Simulation summary

Hf2TiNbGa2 in P-4m2, No. 115 by linear response in r²SCAN -> EPC constant λ calculated with r2SCAN 0.54